First-principles data

crystal  space group  theory  result
Fe2Co2BeAs2  I4/m  DFT (r2SCAN)  magnetization M 0.00 μ_B/atom
Sc2Pt2SnTe  P-4m2  r²SCAN+rVV10  calculated smallest direct gap 0.38 eV
Fe2GaTe  P-62m  DFT (r2SCAN)  magnetization M 0.00 μ_B/atom
Sc2HfPt3SnSb2  I-4m2  hybrid DFT (HSE06)  calculated smallest direct gap 1.08 eV; calculated band-gap energy (incl. SOC) 0.89 eV
NaTi5O4  P-3m1  r²SCAN+rVV10  shear modulus μ 122 GPa; Young modulus 298 GPa
Hf13Ge2N12 (0001) surface  R-3m  DFT (r2SCAN)  vacuum work function 5.46 eV
defect chalcopyrite CdAl2S4  I-4  r²SCAN+rVV10  ΔEf -1.15 eV atom⁻¹
Sr2AlAsO6  Fm-3m  DFT (r2SCAN)  magnetization M 0.00 μ_B/atom